Calculated properties

We ran PBEsol on HSE06 geometries on substitutional magnesium on the boron site next to substitutional carbon on the boron site (MgB–CB) in zincblende boron nitride (charge +1, spin 1/2, about Cs symmetry, nucleus: B with 4 N at 1.52 to 1.57 Å, 1.52 Å from the atom with the most spin) and found that its isotropic ¹¹B hyperfine coupling constant is -8.03 MHz, its dipolar hyperfine coupling T of ¹¹B (A∥ = a_iso + 2T) is 0.70 MHz, its nuclear quadrupole coupling constant of ¹¹B is 0.25 MHz and its Voronoi spin population of the atom is 0.001 electrons.